r2SCAN-D4/SMD//B3LYP-D4 run on the aqueous cleavage of the Sn-O bond of SnF3-OSn(OH)3 (a cluster model of SnO2) by acid hydrolysis with H3O⁺, 3 further explicit waters, etchant at 1 mol/L, hydrolysis (remark: this method missed its lab check; the change with temperature is unreliable; the metal has fewer neighbors than in many solids, so may react far more easily than its film; the metal may hold too few waters; ωB97M-V's barriers on metals are below measured ones; forms with a further bridge, which can be much lower, were left out) finished: log10 of the per-bond transition state theory rate in s⁻¹ at 80 °C in 1 M etchant = 3.4, log10 of the per-bond transition state theory rate in s⁻¹ at 160 °C in 1 M etchant = 5.1
RPBE//rev-vdW-DF2 run on the reaction Rh(CH2CHCH2)(CO)2* → Rh(CO)2* + CH2CHCH2* on Rh(211) precovered with 7.5 NH per nm², 1.07 nm² cell (remark: the layer rearranges into a higher form than its reference, and a lower one may exist; the clean surface's value is doubtful) finished: ΔETS relative to the clean surface (gas-phase reference for both) = 2.75 eV
r2SCAN meta-GGA run on wurtzite BeO (P6₃mc, hexagonal), B replacing Be, N↑ − N↓ equivalent to 1 μB at q = -2 and 0 μB at q = -3, higher-lying local minimum at q = -3 (remark: it has rearranged away from the named sites; one charge is never the lowest (negative U); such values missed their lab check) finished: energy released on relaxing charge state -2 from the equilibrium geometry of charge state -3 to its own = 2.04 eV, S (q = -2, from the q = -3 geometry) = 32, effective vibrational energy ħΩ of the charge -2 state along the -2/-3 configuration coordinate = 58 meV, energy released on relaxing charge state -3 from the equilibrium geometry of charge state -2 to its own = 1.86 eV, S (q = -3, from the q = -2 geometry) = 27, effective vibrational energy ħΩ of the charge -3 state along the -2/-3 configuration coordinate = 61 meV
DFT (PBEsol) run on a-InGaZnO₄ terminated by OH at an areal density of 6.9 nm⁻², band of the O-H stretch of weakly hydrogen-bonded OH bonded to Ga (one mode per cell) at the reacting site before the step O-H* + WF6 → O-WF5* + HF, 1.2 nm² supercell (remark: one small patch, and a learned potential made the glass) finished: bond length averaged over the stretching bonds = 0.985 Å
r2SCAN on r2SCAN+rVV10 geometries run on bare m-ZrO₂(1̄11) surface, O atom (in C3H9OSi; bonded to Si, and to Zr of the surface) of reacted SiMe3(OH) (split into C3H9OSi (on Zr) and H (on O)), adsorbed at an areal density of 0.75/nm² (remark: other products may be lower) finished: initial-state Bader charge of O (no core hole) = -1.48 e, net Bader charge of the core-ionized oxygen atom, core-hole charge included = -0.87 e, increase in the adsorbate's Bader electron population with the core hole (an overestimate of the charge transfer) = 0.26
r2SCAN ΔSCF on r2SCAN+rVV10 geometries run on hydroxylated (010) surface of β-Ga₂O₃ with OH densities of 5.8 nm⁻² (terminal) and 5.8 nm⁻² (bridging), Cl atom (in Cl3Ti; bonded to Ti; one of 2 alike) of the adsorbed product of the step O-H* + TiCl4 → O-TiCl3* + HCl, adsorbed at an areal density of 0.73/nm² (remark: not checked against measurements; the product may have lower forms) finished: Cl 2p3/2 binding energy shift relative to Cl bonded to Ti in gas-phase TiCl₄ = -2.47 eV, initial-state component of the Cl 2p3/2 binding energy shift with respect to Cl bound to Ti in gaseous TiCl₄ = -1.39 eV, final-state term of ΔBE(Cl 2p3/2) vs. gas-phase TiCl₄ (reference Cl bonded to Ti) = -1.08 eV
r2SCAN meta-GGA run on a-InGaZnO (In:Ga:Zn = 2:1:1), O atom (bonded to 2 In and 2 Ga; 2.31 Å from the defect) at interstitial H (charge +1; as a hydroxyl; nearest metals In at 2.5 Å, In at 2.5 Å, Ga at 2.5 Å, Ga at 2.5 Å and In at 2.9 Å) (remark: such values missed their lab check; a learned potential made the glass) finished: ¹⁷O C_Q = -3.14 MHz, quadrupole asymmetry parameter η = 0.68
DD-r2SCAN run on 4H-SiC, Al–F defect pair (Al_Si–F_C), ground-state structure at each charge state q (remark: not checked against measurements) finished: lowest eigenvalue of the elastic dipole tensor in charge state 0 (positive for lattice expansion) = -2.3 eV, second-largest principal component of the elastic dipole tensor for charge state 0 (positive if the defect expands the lattice) = 9.2 eV, highest principal component of the elastic dipole tensor, P_max (charge state 0, positive for expansion of the host) = 24.0 eV
r2SCAN meta-GGA run on amorphous In-Ga oxide (In:Ga = 1:5), O atom (neighbours Ga at 1.86 Å (which has 4 O), Ga at 1.87 Å (4 O), In at 2.17 Å (6 O)), defect-free, quenched sample 8 (remark: not checked against measurements; a learned potential made the glass) finished: initial-state ΔBE(O 1s) vs. the O mean in the defect-free film = -0.36 eV
optB88-vdW//rev-vdW-DF2 run on reaction Ru(chd)(CO)* → Ru(chd)* + CO* on Al/Ru-terminated RuAl(110), chd: 1,3-cyclohexadiene (remark: the same calculation in rev-vdW-DF2 missed its lab check) finished: ETS − EIS, with the adsorbed reactant as initial state = 0.31 eV
harmonic transition-state theory on rev-vdW-DF2 run on CH₃OH(a) → CH₂OH(a) + H(a) on the Ru(0001) surface with a preadsorbed fluorine density of 11.8 atoms/nm², 1.02 nm² surface supercell (remark: this method missed its lab check on clean surfaces' barriers; the layer rearranges into a higher form than its reference, and a lower one may exist; the barrier may be too high, as the path starts above the reactants' lowest state) finished: base-10 logarithm of the per-site reverse rate constant in s⁻¹ at 300 °C and unit coverages = 11.8
HSE06 ΔSCF on r2SCAN+rVV10 geometries run on hydroxylated hexagonal La₂O₃(0001) (10.0 OH/nm²), N atom (in C12H29N3Ta; bonded to 2 C and Ta; one of 2 alike) of the adsorbed product of the step O-H* + Ta(NtBu)(NEt2)3 → O-Ta(NtBu)(NEt2)2* + HNEt2, adsorbed at an areal density of 0.83/nm² (remark: not checked against measurements; one of several forms of this termination; the surface is metastable, as it has a lower form; the product may have lower forms; a little less sure, as it converged slowly) finished: ΔEB(N 1s) w.r.t. N bonded to 2 C and Ta in gas-phase Ta(NtBu)(NEt2)3 = -1.58 eV
rev-vdW-DF2 run on the reaction Si3H8* → SiH3SiH2* + SiH3* on Si-terminated CoSi2(111) precovered with 5.4 Co per nm², 1.12 nm² cell (remark: not checked against measurements; a pose with a barely broken bond is lower; an adsorbed state may be short-lived; it may split as it lands) finished: ΔE of reaction with adsorbates at infinite separation = -2.48 eV
r2SCAN+rVV10 run on clean In₀.₅Ga₀.₅As(110), etch step *AsH + HBr(g) → Br (on 1 In) + *AsH-H (HBr splitting its H-Br bond; once the site has reacted with 1 HBr), 1.46 nm² supercell (remark: the alloy is an ordered stand-in) finished: zero-point vibrational energy (ZPVE) correction to the barrier height from the adsorbed state = -0.07 eV, ΔZPE (separated reactants → TS) = -0.06 eV, ZPE(adsorbed reactant state) − ZPE(separated reactants) = 0.01 eV, change in zero-point energy from the separated reactants to the product = 0.05 eV
G0W0@ωB97X-D3(BJ)//ωB97X-D3(BJ) run on gaseous Si(allyl)Me3, name: (allyl)trimethylsilane finished: BE of occupied level 1 (levels counted from the highest, degeneracies grouped) = 9.1 eV, BE of occupied level 2 (levels counted from the highest, degeneracies grouped) = 10.9 eV, BE of occupied level 3 (levels counted from the highest, degeneracies grouped) = 11.4 eV, BE of occupied level 4 (levels counted from the highest, degeneracies grouped) = 12.5 eV, BE of occupied level 5 (levels counted from the highest, degeneracies grouped) = 13.2 eV, BE of occupied level 6 (levels counted from the highest, degeneracies grouped) = 13.6 eV
harmonic transition-state theory on r2SCAN+rVV10//rev-vdW-DF2 run on reaction Co(tmeda)(C2H5)Cl* → Co(tmeda)Cl* + C2H5* on Co(0001), tmeda: tetramethylethylenediamine (remark: the same calculation in rev-vdW-DF2 missed its lab check on barriers; the path may rise further; the barrier may be far too high, as the path may not begin at the reactant's lowest pose; only an estimate, as no saddle converged) finished: base-10 logarithm of the forward reaction rate constant in s⁻¹ at 200 °C = -1.6, base-10 logarithm of the forward reaction rate constant in s⁻¹ at 300 °C = 0.7, base-10 logarithm of the forward reaction rate constant in s⁻¹ at 400 °C = 2.2
rev-vdW-DF2 run on barrier-top configuration for F diffusion into tetragonal MoSi₂(112) (Si-terminated), the weakest-bound atom of a 9.7 F atoms/nm² adlayer (8 per cell), others kept on the surface, between its most stable site within 2.15 Å below the surface and that 2.15–4.3 Å deep (remark: a whole plane shifted sideways, so it may depend on the slab's size) finished: height of F relative to the top atomic plane of the clean surface = -3.33 Å, F–Si nearest-neighbour distance = 1.75 Å, F–Mo nearest-neighbour distance = 2.04 Å, distance from F to its nearest F neighbor in the adlayer = 4.51 Å, F Bader charge = -0.95 e
PBEsol at r2SCAN's lattice run on cubic Y2O3 (Ia-3), Al on Y's site next to F on O's site, charge 0, C1 symmetry, local vibrational mode: the highest of 2, mainly a stretch of O-Al (remark: its lab check passed, but had no case like this; may lie within the host's longitudinal optical band) finished: harmonic vibrational frequency = 621 1/cm
PBEsol on r2SCAN geometries run on Cu atom dissolved interstitially in amorphous Ta₂N, seeded in the largest open-volume sites and relaxed, site-averaged (remark: not checked against measurements; a learned potential made the glass; an estimate, as the glass settled further at some sites) finished: E_sol vs. bulk Cu = 0.11 eV
optB88-vdW on rev-vdW-DF2 geometries run on clean palladium (111) surface, ordered monolayer of the amine C4H11N (R-NH2 → RNH2*, R = butyl), 1-molecule cell, 5.09 molecules/nm² (remark: not checked against measurements; r2SCAN+rVV10's magnetism here may be an artefact; noisy by about 0.05 eV) finished: work function of the unfunctionalized surface = 5.59 eV
PBEsol ΔSCF on HSE06 geometries run on amorphous Al₂O₃ film on a β-Ga₂O₃(2̄01) substrate, O atom (bonded to 3 Ga at 1.87 to 1.99 Å; 2.9 Å from the defect's centre; 3.1 Å into the β-Ga2O3 from the interface) at an O vacancy (charge +2; 3.1 Å into the β-Ga2O3 from the interface) in a stack (remark: atoms' shifts narrowly missed their lab check; one small model of the interface; the glass has partly ordered) finished: ΔEB(O 1s) relative to the mean line in defect-free β-Ga₂O₃ = 0.64 eV, initial-state part of the O 1s shift (relative to the mean line inside the β-Ga2O3 without the defect) = 0.63 eV, final-state (screening) part of the O 1s shift (relative to the mean line inside the β-Ga2O3 without the defect) = 0.01 eV
DFT-LDA run on CaTiO₃ in the perovskite structure with 3 Nd and 3 Al substituting for Ca and Ti, respectively, per 8 f.u., one SQS supercell relaxed to zero stress, P1 symmetry, apc ≤ bpc ≤ cpc, monodomain, fixed-strain response at T = 0 K (remark: the same calculation in r2SCAN+rVV10 missed its lab check; the perovskite cell's tilts and polarity may come from its cation order; the cell is polar, so this may be a frozen ferroelectric's response; r2SCAN+rVV10 overestimates undoped CaTiO3's permittivity) finished: smallest principal static dielectric constant εs,min = 35.8, intermediate principal component of the diagonalized static dielectric tensor = 53.0, largest principal static dielectric constant = 63.1
HSE06 ΔSCF on r2SCAN+rVV10 geometries run on AlN(0001), with three F for every four top Al atoms, C atom (bonded to 3 H and Ga, and to Al of the surface; C-Ga 2.00 Å, C-surface Al 2.13 Å) of intact adsorbed GaMe3, coverage 1.00 per nm² (remark: its lab check passed, but had no case like this; the slab has an unscreened polarization field; the slab's own field lowers the top's lines by roughly 0.55 eV against the substrate's; at best metastable, as a reacted form is lower; a bond of the surface opens) finished: C 1s core-level binding energy (CLBE, from the surface's pre-adsorption vacuum level, aligned to one measured peak) = 290.31 eV
r2SCAN meta-GGA run on CoAl intermetallic (Pm3̄m, cubic), under (110)[11̄1] shear, all other stress components relaxed (remark: run without spin, though a magnetic state lies lower at the highest stress) finished: normal strain εn across the shear plane at γ = 1.4% = 0.0 %, normal strain εn across the shear plane at γ = 3.5% = 0.2 %, normal strain εn across the shear plane at γ = 7% = 0.6 %, normal strain εn across the shear plane at γ = 10.5% = 1.1 %, normal strain εn across the shear plane at γ = 14% = 1.7 %, normal strain εn across the shear plane at γ = 17.5% = 2.3 %